First-principles data

We ran PET-OMAD-S+D3(BJ) (machine-learned potential) on Si2Ge3C3 (space group Cm) and found that its formation energy is 0.35 eV/atom. When P substituting for Ge in Sn2GeSi2 (space group C2/m) (1 in 6) is calculated with PBEsol, the energy of substitution is 0.18 eV. We ran PBEsol on Cs2ThCl6 (space group Fm-3m) and found that its calculated band gap Eg is 4.90 eV. We ran r2SCAN on As_Te (next to 4 Cd) in BeCd4Te5 (space group I-4) (1 in 20) and found that its energy of substitution is 1.57 eV. We ran r²SCAN+SOC on Sr2Au3CuGa4 (space group C222) and found that its near-Fermi-level density of states (DOS, window half-width ≈ 0.4 eV) is 0.431 states/eV per atom. When CdZnSiGeAs4 (space group I-4) is calculated with PET-MAD-S 1.6+D3(BJ) (machine-learned potential), the polycrystalline shear modulus in the Voigt-Reuss-Hill approximation is 35.25 GPa, the modulus of elasticity (Hill average) is 89.99 GPa, the C11 is 99.62 GPa, the C12 is 52.18 GPa, the C13 is 51.70 GPa and the C33 is 93.37 GPa. When Al_Ge (site 3 of 7) in Ge7C (space group Pm) (1 in 28) is calculated with r2SCAN, the energy of substitution is -0.26 eV. When SrPdNiZn (space group R3m) is calculated with HSE06 (remark: doubtful: it includes the strain energy of another functional's geometry), the formation energy is -0.41 eV/atom.